sphalerite ZnTe, substitutional Sb impurity at the Zn site (SbZn), μ_tot(q = +2) = 1 μB, μ_tot(q = +1) = 0 μB
functional: DFT-r2SCAN
remark: one charge would lose its carrier to a band
mass-weighted structural difference ΔQ = (Σ m_i ΔR_i²)^½ between charge states +2 and +1: 2.23 amu^½ Å
maximum ionic displacement between the +2 and +1 charge states: 0.08 Å

diamond cubic Si (Fd-3m, No. 227), Au–Ga complex (AuSi–GaSi), μ_tot(q = +1) = 1 μB, μ_tot(q = 0) = 2 μB
functional: DD-r²SCAN
remark: the spin is unsure
mass-weighted structural difference ΔQ = (Σ m_i ΔR_i²)^½ between charge states +1 and 0: 1.52 amu^½ Å
maximum ionic displacement between the +1 and 0 charge states: 0.08 Å

ordered Hf0.5Zr0.5O2 (Pc, No. 7), substitutional Cr impurity at the Hf site (CrHf), μ_tot(q = -1) = 3 μB, μ_tot(q = -2) = 4 μB
functional: DD-r²SCAN
mass-weighted structural difference ΔQ = (Σ m_i ΔR_i²)^½ between charge states -1 and -2: 2.59 amu^½ Å
maximum ionic displacement between the -1 and -2 charge states: 0.31 Å

rhombohedral LaAlO3, substitutional Sc impurity at the Al site (ScAl), μ_tot(q = +1) = 1 μB, μ_tot(q = 0) = 0 μB
functional: HISS
mass-weighted structural difference ΔQ = (Σ m_i ΔR_i²)^½ between charge states +1 and 0: 2.70 amu^½ Å
maximum ionic displacement between the +1 and 0 charge states: 0.22 Å

A-type La2O3, substitutional C impurity at the La site (CLa), N↑ − N↓ equivalent to 1 μB at q = -2 and 2 μB at q = -3, higher-lying local minimum at q = -2
functional: DD-r²SCAN
remark: one charge is never the lowest (negative U); the same atoms are lower as another defect
mass-weighted structural difference ΔQ = (Σ m_i ΔR_i²)^½ between charge states -2 and -3: 5.00 amu^½ Å
maximum ionic displacement between the -2 and -3 charge states: 0.67 Å

rutile GeO2 (P42/mnm), vacancy of Ge, net spin 1 μB at charge -1 and 2 μB at charge -2, in a metastable form at charge -1
functional: HISS
remark: may be a broken-symmetry spin state
mass-weighted structural difference ΔQ = (Σ m_i ΔR_i²)^½ between charge states -1 and -2: 2.25 amu^½ Å
maximum ionic displacement between the -1 and -2 charge states: 0.17 Å

Si2N2O (Cmc21), Cu on Si's site, net spin 1 μB at charge -2 and 0 μB at charge -3
functional: DFT-HSE06
mass-weighted structural difference ΔQ = (Σ m_i ΔR_i²)^½ between charge states -2 and -3: 2.20 amu^½ Å
maximum ionic displacement between the -2 and -3 charge states: 0.25 Å

Al vacancy near the interface of SiO2 on the polar faces of Al0.25Ga0.75N, at 5.8 Å into Al0.25Ga0.75N off interface 1, the Al0.25Ga0.75N (0001) metal-polar face bordering SiO2, with bonds to 4 N
functional: DFT-HSE06
remark: one site in one model; the defect moves or rebonds away from this site; not converged with the cell's size; an unsure charge correction; this method missed its lab check; includes rebonding
mass-weighted atomic displacement on charge capture or emission, ΔQ (+3/0): 12.6 amu^½ Å